Within PBEsol, Mo6SnSi (space group No. 123) is found to have a K_0 of 240 GPa.